{"compound": "C9H20Br5N", "space_group": "No. 82", "method": "r2SCAN+rVV10", "mean Bader charge (C) [e]": 0.09, "mean Bader charge (H) [e]": 0.05, "mean Bader charge (N) [e]": -1.00, "mean Bader charge (Br) [e]": -0.14}
{"compound": "Bi4Mg2ScBa2", "space_group": "No. 12", "method": "r2SCAN+rVV10", "interband ε2 (0.5 eV)": 4.9, "interband ε2 (0.75 eV)": 3.6, "interband ε2 (1 eV)": 5.6, "interband ε2 (1.25 eV)": 6.5, "interband ε2 (1.5 eV)": 9.3, "interband ε2 (2 eV)": 11}
{"compound": "Fe3Mn2", "space_group": "No. 123", "method": "DFT-r2SCAN", "volume [Å³ per atom]": 12.8}
{"compound": "TbFe5P3", "space_group": "Pnma", "method": "DFT-r2SCAN", "states at the Fermi level per eV per atom of its element (Tb 5d)": 0.29, "states at the Fermi level per eV per atom of its element (Fe 3d)": 0.63, "states at the Fermi level per eV per atom of its element (P 3p)": 0.15}